Computed values

Compound	Space group	System	Theory	Remark	Result
monoclinic HfO2	P21/c	La on Hf's site next to interstitial Cu, charge +2, atom: Hf with 7 O at 2.04 to 2.21 Å and 1 Cu at 2.58 Å, 2.6 Å from the defect	PBEsol ΔSCF on r2SCAN geometries	such values missed their lab check, which had only other elements; the frozen core may make Hf's shifts 10 to 20% too large	Hf 4f binding energy shift with respect to the pristine bulk 0.42 eV
amorphous HfO2 on monolayer MoS2	-	Hf atom (bonded to 7 O at 2.06 to 2.27 Å; 3.0 Å from the defect's centre; 2.9 Å into the amorphous HfO2 from the interface) at interstitial H (charge +1; 5.4 Å into the amorphous HfO2 from the interface) in a stack	r2SCAN ΔSCF on HSE06+D3(BJ) geometries	atoms' shifts narrowly missed their lab check; one small model of the interface; the frozen core made Hf's shifts 21% too large in test molecules	defect-induced shift in the Hf 4f binding energy of the same atom 0.43 eV
wurtzite AlN	-	scandium–hafnium complex (Sc_Al–Hf_Al), charge +1, atom: Hf with 4 N at 2.01 to 2.04 Å, part of the defect	PBEsol ΔSCF on r2SCAN geometries	such values missed their lab check, which had only other elements; the frozen core may make Hf's shifts 10 to 20% too large	ΔEB(Hf 4f) relative to Hf_Al (q = +1) -0.10 eV
HfSiO4 on Si(001)	-	Hf atom (bonded to 5 O at 1.93 to 2.77 Å and 1 Si at 2.79 Å; 1.6 Å from the defect's centre; 1.7 Å into the amorphous HfSiO4 from the interface) at an O vacancy (charge 0; 0.4 Å into the amorphous HfSiO4 from the interface) in a stack	r2SCAN ΔSCF on HSE06 geometries	atoms' shifts narrowly missed their lab check; one small model of the interface; the frozen core made Hf's shifts 21% too large in test molecules	Hf 4f chemical shift from the average binding energy in the bulk-like region of the amorphous HfSiO4 in the absence of the defect -0.82 eV
Mo(110)/monoclinic HfO2(010)/Mo(110) stack	-	Hf atom (bonded to 6 O at 2.10 to 2.29 Å and 1 N at 2.20 Å; bonded to the added N; 2.9 Å into the monoclinic HfO2(010) from the electrode's outer plane) at N on O's site (1.4 Å outside the electrode's outer plane) in a stack	PBEsol ΔSCF on r2SCAN geometries	atoms' shifts narrowly missed their lab check; one small model of the interface; without the defect, a final state screened by an electron from the metal, up to 1 eV under the poorly screened one; a final state screened by an electron from the metal, up to 1 eV under the poorly screened one; the frozen core made Hf's shifts 21% too large in test molecules	defect-induced shift in the Hf 4f binding energy of the same atom -0.23 eV; initial-state part of the defect-induced Hf 4f BE shift (same atom, with vs. without the defect) -0.18 eV; final-state contribution to the Hf 4f core-level shift relative to the same atom without the defect -0.05 eV
HfO2 on Si(001)	-	Hf atom (bonded to 5 O at 1.99 to 2.24 Å; 2.1 Å from the defect's centre; 3.0 Å into the amorphous HfO2 from the interface) at an O vacancy (charge 0; 3.2 Å into the amorphous HfO2 from the interface) in a stack	PBEsol ΔSCF on HSE06 geometries	atoms' shifts narrowly missed their lab check; one small model of the interface; without the defect, a final state kept from drawing electrons into an empty level; the frozen core made Hf's shifts 21% too large in test molecules	defect-induced shift in the Hf 4f binding energy of the same atom -0.53 eV; initial-state part of the defect-induced Hf 4f BE shift (same atom, with vs. without the defect) -0.08 eV; final-state contribution to the Hf 4f core-level shift relative to the same atom without the defect -0.45 eV
tetragonal HfSiO4	I41/amd	vacancy–silicon complex (V_O–Si_Hf), charge +2, atom: Hf with 7 O at 2.01 to 2.43 Å, 2.2 Å from the defect	HSE06 ΔSCF on r2SCAN geometries	such values missed their lab check, which had only other elements; the frozen core may make Hf's shifts 10 to 20% too large	Hf 4f binding energy shift with respect to the pristine bulk 0.94 eV
amorphous InGaZnO4 capped with amorphous HfO2	-	Hf atom (bonded to 6 O at 2.01 to 2.16 Å; 4.0 Å from the defect's centre; 4.3 Å into the amorphous HfO2 from the interface) at interstitial O (charge -2; 5.8 Å into the amorphous HfO2 from the interface) in a stack	r2SCAN ΔSCF on HSE06 geometries	atoms' shifts narrowly missed their lab check; one small model of the interface; includes a wider rearrangement of the stack; atoms move off their sites; the frozen core made Hf's shifts 21% too large in test molecules	Hf 4f chemical shift from the average binding energy in the bulk-like region of the amorphous HfO2 in the absence of the defect -0.35 eV
amorphous SiO2 with an orthorhombic Hf0.5Zr0.5O2(100) overlayer	-	Hf atom (bonded to 6 O at 1.99 to 2.31 Å; 5.5 Å from the defect's centre; 1.4 Å into the orthorhombic Hf0.5Zr0.5O2 from the interface) at an O vacancy with added 2 H (charge +4; 0.4 Å into the amorphous SiO2 from the interface) in a stack	r2SCAN ΔSCF on HSE06 geometries	atoms' shifts narrowly missed their lab check; one small model of the interface; the alloy is an ordered stand-in; the passivant doesn't stay bonded at the defect; the frozen core made Hf's shifts 21% too large in test molecules	defect-induced shift in the Hf 4f binding energy of the same atom 0.95 eV
amorphous HfO2 on amorphous InGaZn4O7	-	Hf atom (bonded to 5 O at 1.99 to 2.16 Å; 2.4 Å from the defect's centre; 0.4 Å into the amorphous HfO2 from the interface) at an O vacancy (charge +2; 0.6 Å into the amorphous InGaZn4O7 from the interface) in a stack	HSE06 ΔSCF	atoms' shifts narrowly missed their lab check; one small model of the interface; includes a wider rearrangement of the stack; the frozen core made Hf's shifts 21% too large in test molecules	Hf 4f chemical shift from the average binding energy in the bulk-like region of the amorphous HfO2 in the absence of the defect 0.50 eV
HfZrO4	Pc	N on O's site next to Ti on Hf's site, polar orthorhombic phase, Hf and Zr in alternate (001) planes, charge -1, on the O site with 2 Hf at 2.12 to 2.24 Å and 2 Zr at 2.15 to 2.26 Å, atom: Hf with 6 O at 2.08 to 2.27 Å and 1 N at 2.23 Å, 2.2 Å from the defect	PBEsol ΔSCF on r2SCAN geometries	such values missed their lab check, which had only other elements; the frozen core may make Hf's shifts 10 to 20% too large	Hf 4f binding energy shift with respect to the pristine bulk -0.41 eV
α-Al2O3	-	zirconium–hafnium complex (Zr_Al–Hf_Al), charge -2, atom: Hf with 6 O at 2.08 to 2.24 Å and 1 Zr at 2.52 Å, part of the defect	HSE06 ΔSCF on r2SCAN geometries	such values missed their lab check, which had only other elements; the frozen core may make Hf's shifts 10 to 20% too large	ΔEB(Hf 4f) relative to Hf_Al (q = +1) -5.69 eV
hexagonal La2O3	P-3m1	hafnium–aluminum complex (Hf_La–Al_La), charge -1, atom: Hf with 5 O at 2.04 to 2.34 Å and 1 Al at 3.14 Å, part of the defect	r2SCAN ΔSCF	such values missed their lab check, which had only other elements; the frozen core may make Hf's shifts 10 to 20% too large	ΔEB(Hf 4f) relative to Hf_La (q = +1) -1.37 eV; initial-state contribution to the Hf 4f core-level shift relative to substitutional Hf on the La site in charge state +1 -0.66 eV; core-hole screening contribution to the Hf 4f binding-energy shift with respect to substitutional Hf_La with charge +1 -0.71 eV
beta-Ga2O3	C2/m	Hf on Ga's site next to Li on Ga's site, charge -1, on the Ga site with 6 O at 1.94 to 2.07 Å, atom: Hf with 6 O at 1.94 to 2.24 Å, part of the defect	r2SCAN ΔSCF	such values missed their lab check, which had only other elements; the frozen core may make Hf's shifts 10 to 20% too large	ΔEB(Hf 4f) relative to Hf_Ga (q = +1) -1.10 eV; initial-state contribution to the Hf 4f core-level shift relative to substitutional Hf on the Ga site in charge state +1 -1.12 eV; core-hole screening contribution to the Hf 4f binding-energy shift with respect to substitutional Hf_Ga with charge +1 0.02 eV
amorphous HfO2 on amorphous Al2O3	-	Hf atom (bonded to 7 O at 2.02 to 2.36 Å; 1.7 Å from the defect's centre; 0.6 Å into the amorphous HfO2 from the interface) at an O vacancy (charge +2; 0.5 Å into the amorphous HfO2 from the interface) in a stack	PBEsol ΔSCF on HSE06 geometries	atoms' shifts narrowly missed their lab check; one small model of the interface; includes a wider rearrangement of the stack; atoms move off their sites; the frozen core made Hf's shifts 21% too large in test molecules	Hf 4f chemical shift from the average binding energy in the bulk-like region of the amorphous HfO2 in the absence of the defect 0.70 eV; ΔE_init(Hf 4f) relative to the mean binding energy inside defect-free a-HfO2 0.59 eV; screening contribution to the Hf 4f binding-energy shift with respect to the average inside the a-HfO2 without the defect 0.11 eV
amorphous HfO2 sandwiched between TiN(001) electrodes	-	Hf atom (bonded to 2 N at 2.01 to 2.15 Å and 4 O at 2.08 to 2.25 Å; bonded to the added N; 2.2 Å into the amorphous HfO2 from the electrode's outer plane) at N on O's site (2.4 Å into the amorphous HfO2 from the electrode's outer plane) in a stack	r2SCAN ΔSCF	atoms' shifts narrowly missed their lab check; one small model of the interface; the stack has a lower, rebuilt form; includes a wider rearrangement of the stack; without the defect, a final state screened by an electron from the metal, up to 1 eV under the poorly screened one; a final state screened by an electron from the metal, up to 1 eV under the poorly screened one; the frozen core made Hf's shifts 21% too large in test molecules	defect-induced shift in the Hf 4f binding energy of the same atom -1.66 eV
1L WS2 covered by amorphous HfO2	-	Hf atom (bonded to 6 O at 2.02 to 2.46 Å; 2.1 Å from the defect's centre; 2.0 Å into the amorphous HfO2 from the interface) at an O dangling bond (backed by one Hf) (charge -1; 2.0 Å into the amorphous HfO2 from the interface) in a stack	r2SCAN ΔSCF on HSE06+D3(BJ) geometries	atoms' shifts narrowly missed their lab check; one small model of the interface; the frozen core made Hf's shifts 21% too large in test molecules	defect-induced shift in the Hf 4f binding energy of the same atom -0.19 eV
metal-insulator-metal stack (amorphous HfO2, TaN(001) electrodes, O excess of 4.8 atoms/nm²)	-	Hf atom (bonded to 6 O at 2.06 to 2.36 Å and 1 N at 2.51 Å; 2.6 Å from the defect's centre; 2.9 Å into the amorphous HfO2 from the electrode's outer plane) at H on O's site (1.9 Å into the amorphous HfO2 from the electrode's outer plane) in a stack	r2SCAN ΔSCF	atoms' shifts narrowly missed their lab check; one small model of the interface; the stack has a lower, rebuilt form; includes a wider rearrangement of the stack; atoms move off their sites; without the defect, a final state screened by an electron from the metal, up to 1 eV under the poorly screened one; the frozen core made Hf's shifts 21% too large in test molecules	defect-induced shift in the Hf 4f binding energy of the same atom 0.16 eV
1L WSe2 covered by amorphous HfO2	-	Hf atom (bonded to 6 O at 1.94 to 2.55 Å; 1.9 Å from the defect's centre; 2.4 Å into the amorphous HfO2 from the interface) at an O vacancy (charge 0; 4.2 Å into the amorphous HfO2 from the interface) in a stack	r2SCAN ΔSCF on HSE06+D3(BJ) geometries	atoms' shifts narrowly missed their lab check; one small model of the interface; the frozen core made Hf's shifts 21% too large in test molecules	Hf 4f chemical shift from the average binding energy in the bulk-like region of the amorphous HfO2 in the absence of the defect -0.84 eV
low quartz (SiO2)	-	copper–hafnium complex (Cu_i–Hf_Si), charge +1, atom: Hf with 4 O at 1.90 to 1.98 Å, part of the defect	r2SCAN ΔSCF	such values missed their lab check, which had only other elements; the frozen core may make Hf's shifts 10 to 20% too large	ΔEB(Hf 4f) relative to Hf_Si (q = 0) 1.08 eV; initial-state contribution to the Hf 4f core-level shift relative to substitutional Hf on the Si site in charge state 0 1.27 eV; core-hole screening contribution to the Hf 4f binding-energy shift with respect to substitutional Hf_Si with charge 0 -0.19 eV